Crystal, Case, Functional, Remark, E_mix (reference: PbBr₂ and CdBr₂ sheets of the same type) [meV atom⁻¹]
Cd2PbBr6, sheet, PBEsol, doubtful: the cell and its end members may not have kept one structure, 7.424